First-principles data

1. BaCuCrTe3 [P21/m], at a temperature of 300 K: r2SCAN+rVV10 median free path (heat carriers) 27 nm, median speed (heat carriers) 1.7 km/s, median lifetime (heat carriers) 14 ps
2. Gd2SiO4Te [Pbcm], at 300 K: DFT-r2SCAN median free path (heat carriers) 13 nm, median speed (heat carriers) 2.0 km/s, median lifetime (heat carriers) 7.4 ps
3. SrMgSi [Pnma], at a temperature of 600 K: DFT-r2SCAN median free path (heat carriers) 22 nm, median speed (heat carriers) 3.1 km/s, median lifetime (heat carriers) 6.3 ps
4. wurtzite-derived BeSiN2, at a temperature of 600 K: DFT-r2SCAN median free path (heat carriers) 50 nm, median speed (heat carriers) 6.5 km/s, median lifetime (heat carriers) 7.3 ps